DFT results

Formula  Symmetry  System  Theory  Remark  Result
UOs2  P63/mmc, hexagonal  La substituting for U, with 25% lanthanum  r²SCAN  doubtful: the cell isn't fully relaxed  density of states within about 0.4 eV of the Fermi level 1.275 states/eV per atom; spin polarisation near the Fermi level 26.44 %; net spin moment of the cell 4.426 μB; largest spin moment on one atom 1.930 μB
YAuAl  Pnma  -  HSE06  -  density of states within about 0.4 eV of the Fermi level 0.408 states/eV per atom
LaRhSi  P213  Ge substituting for Si, 1 in 8  HSEsol  -  density of states within about 0.4 eV of the Fermi level 0.312 states/eV per atom
TaWMo2N4  P-3m1, trigonal  neutral H at an interstitial site, 32-site supercell  PBEsol  -  density of states within about 0.4 eV of the Fermi level 0.352 states/eV per atom
SnSi4CGe4  I-4m2  P substituting for C, 1 in 5  GFN1-xTB (tight binding)  -  density of states within about 0.4 eV of the Fermi level 0.165 states/eV per atom
Cu3BiS4  Pmn21, orthorhombic  Sb substituting for Bi, 1 out of 4  HSE06  -  density of states within about 0.4 eV of the Fermi level 0.404 states/eV per atom
Ca4AgAu2Bi  R-3m, rhombohedral  -  LDA  -  density of states within about 0.4 eV of the Fermi level 0.462 states/eV per atom
InGa5N5Sb  P3m1, trigonal  neutral N vacancy defect (site 1 of 5), 36-site supercell  HSE06  -  density of states within about 0.4 eV of the Fermi level 0.076 states/eV per atom